First-principles data

Within r²SCAN0, Cu2In4BiSbTe4 (C222) is found to have a calculated min. direct gap of 1.170 eV.